Simulation summary

At the optB86b-vdW level, Cr2O3 (space group R-3c, No. 167) (remark: in its own antiferromagnetic order) shows a net moment of 0.00 μB per atom.

At the r2SCAN meta-GGA level, hexagonal Mn5Si3 (space group P63/mcm) shows a net moment of 1.75 μB per atom.